Formula	System	Functional	Remark	Result
nonpolar o-phase (Pbcn) HfO2 (100) film with 6 layers of metal ions and vacuum on both sides	orientation referred to a 4.9 Å × 5.7 Å × 5.2 Å cell, in-plane strain εxx = εyy = -3%, uncovered faces	r²SCAN+rVV10	not checked against measurements; it may have no barrier to the lower form; only metastable	mean metal–ligand bond distance ⟨d⟩ in metal layer 1 numbered from the termination with the higher vacuum level 2.052 Å; mean metal–ligand bond distance ⟨d⟩ in metal layer 2 numbered from the termination with the higher vacuum level 2.124 Å; mean metal–ligand bond distance ⟨d⟩ in metal layer 3 numbered from the termination with the higher vacuum level 2.084 Å; mean metal–ligand bond distance ⟨d⟩ in metal layer 4 numbered from the termination with the higher vacuum level 2.085 Å; mean metal–ligand bond distance ⟨d⟩ in metal layer 5 numbered from the termination with the higher vacuum level 2.137 Å; mean metal–ligand bond distance ⟨d⟩ in metal layer 6 numbered from the termination with the higher vacuum level 2.066 Å
the reaction Cu(hfac)2(g) + 4 [AlH(CH3)2]2(g) → CuAl2(s) + 2 AlH2(hfac)(g) + 4 Al(CH3)3(g) + 4 CH4(g)	hfac: hexafluoroacetylacetonate	RPBE//rev-vdW-DF2	this method missed its lab check, putting depositions too far uphill	electronic energy of reaction -3.77 eV; reaction Gibbs energy at 200 °C with all gaseous species at partial pressures of 1 bar -7.03 eV; reaction Gibbs energy at 300 °C with all gaseous species at partial pressures of 1 bar -7.71 eV; reaction Gibbs energy at 400 °C with all gaseous species at partial pressures of 1 bar -8.37 eV